We ran vdW-DF-cx on O incorporated on the C sublattice in CGeSi2 [Pmm2] (site fraction 1/8) (remark: doubtful: it includes the strain energy of another functional's geometry) and found that its ΔE_sub is -3.4 eV.
When Pb substituting for In (next to 9 In and 3 Sn) in Ag3In3Sn2 [P3m1] (1 in 12) is calculated with DFT (PBE) (remark: doubtful: it includes the strain energy of another functional's geometry), the ΔE_sub is 0.0 eV.